MgZnSb4 (space group F222), (110) surface / DFT (r2SCAN) / surface formation energy: 0.44 J/m²